PBEsol, with HSE06's band energies gives hexagonal WS2 in P63/mmc a momentum scattering time of holes of 370 fs, a hole mobility μh along the tetragonal, trigonal or hexagonal c axis of 640 cm²/(V s), a full-matrix-element hole mobility along the axis where it is largest of 1500 cm²/(V s), an abs(S) at nh = 10¹⁸ cm⁻³ (same model) of 360 uV/K, a HSE06 valence-band density-of-states mass of 0.54 m₀ and an ab-plane electron mobility μe for tetragonal, trigonal or hexagonal symmetry of 340 cm²/(V s).

PBEsol, with HSE06's band energies gives trigonal BaMg2P2 in P-3m1 a momentum scattering time of holes of 18 fs, a hole mobility μh along the tetragonal, trigonal or hexagonal c axis of 33 cm²/(V s), a full-matrix-element hole mobility along the axis where it is largest of 48 cm²/(V s), an abs(S) at nh = 10¹⁸ cm⁻³ (same model) of 490 uV/K, a HSE06 valence-band density-of-states mass of 1.00 m₀ and an ab-plane electron mobility μe for tetragonal, trigonal or hexagonal symmetry of 100 cm²/(V s).

PBEsol, with HSE06's band energies gives calcite-type InBO3 in R-3c (remark: not converged) a momentum scattering time of holes of 6 fs, a hole mobility μh along the tetragonal, trigonal or hexagonal c axis of 3 cm²/(V s), a full-matrix-element hole mobility along the axis where it is largest of 7 cm²/(V s), a product of the hole mobility and the 3/2 power of the relative DOS effective mass of 83 cm²/(V s) and a μh ⊥ c (tetragonal, trigonal or hexagonal) of 7 cm²/(V s).